At the r2SCAN+rVV10 level, the etch step (*O)3SiCl + H2O(g) → (*O)3Si(OH) + HCl(g) (H2O replacing Cl) on (101) surface of α-cristobalite SiO$_2$ with a single-silanol density of 4.9 nm⁻² (periodic slab with a lateral area of 1.63 nm²) shows a position of the slab's highest filled level prior to reaction, with the vacuum level set to zero of -8.23 eV, a slab conduction band minimum (CBM) including surface states, relative to vacuum, before reaction of -1.58 eV and a dipole change Δμ per cell along the outward surface normal (TS minus starting surface) of -0.03 e Å.